Q: What does r²SCANh give for Mg₁₅BaC₈ [F-43m, no. 216]?
A: The calculated band gap in the presence of spin-orbit coupling is 1.26 eV, the mass density is 2.87 g cm⁻³ and the E_compound − E_competing phases is 372 meV/atom.

Q: What does HSE06 hybrid DFT give for In₈Zn₇CdP₈S₈ [P1, no. 1]?
A: The calculated band gap in the presence of spin-orbit coupling is 1.63 eV, the mass density is 4.42 g cm⁻³ and the E_compound − E_competing phases is 57 meV/atom.